Simulation summary

non-crystalline In-Zn oxide of metal composition In:Zn = 1:2, In atom (neighbours O at 2.07, 2.16, 2.18, 2.21, 2.44 and 2.47 Å; nearest metal Zn at 3.05 Å), no defects, quench #3 by LAK ΔSCF on r2SCAN geometries (remark: not checked against measurements; a learned potential made the glass) -> indium 3d core-level binding energy minus its mean value in the film without defects 0.09 eV
non-crystalline In-Zn oxide of metal composition In:Zn = 2:1, In atom (with a share of the trapped electrons; neighbours O at 2.13, 2.13 and 2.33 Å; H at 2.24 Å; nearest metal In at 2.73 Å; 1.71 Å from the defect) at an O vacancy holding one H (charge -1; as H on metal; the missing O was bonded to 3 In; nearest metals In at 1.7 Å, In at 2.3 Å, In at 2.5 Å, In at 3.0 Å and In at 3.0 Å) by LAK ΔSCF on r2SCAN geometries (remark: not checked against measurements; a learned potential made the glass; the structure isn't a minimum in HSE06; it may ionize in a larger cell; metals trap two of the electrons, and in HSE06 such forms are almost never as stable as charge +1; without the cell's charged background, about 0.2 eV higher per unit of positive charge) -> indium 3d core-level binding energy minus its mean value in the film without defects -0.11 eV
amorphous In-Zn oxide (In:Zn = 1:1), In atom (with a share of the trapped electrons; neighbours O at 2.07, 2.12 and 2.35 Å; nearest metal Zn at 2.63 Å; 3.38 Å from the defect) at interstitial H (charge -1; as a hydroxyl; nearest metals Zn at 2.4 Å, Zn at 2.5 Å, Zn at 2.6 Å, Zn at 2.8 Å and In at 3.3 Å) by LAK ΔSCF on r2SCAN geometries (remark: not checked against measurements; a learned potential made the glass; it may ionize in a larger cell; metals trap two of the electrons, and in HSE06 such forms are almost never as stable as charge +1; without the cell's charged background, about 0.2 eV higher per unit of positive charge) -> indium 3d core-level binding energy minus its mean value in the film without defects -1.06 eV
amorphous indium gallium zinc oxide with an atomic ratio of In:Ga:Zn = 4:1:1, In atom (with a share of the trapped electrons; neighbours O at 2.05, 2.19, 2.28 and 2.47 Å; nearest metal In at 2.89 Å; 5.79 Å from the defect) at interstitial H (charge -1; as a hydroxyl; nearest metals In at 2.6 Å, In at 2.7 Å, In at 2.8 Å, Zn at 3.2 Å and In at 3.2 Å) by HSE06 ΔSCF on r2SCAN geometries (remark: not checked against measurements; a learned potential made the glass; it may ionize in a larger cell; metals trap two of the electrons, and in HSE06 such forms are almost never as stable as charge +1; without the cell's charged background, about 0.2 eV higher per unit of positive charge) -> indium 3d core-level binding energy minus its mean value in the film without defects -0.77 eV